Calculations on YAlSc2In2N6 (C2) with GGA-PBE yield an alloy formation enthalpy from the Imm2 parent compounds YScInN3 and AlScInN3 of 18.60 meV per atom.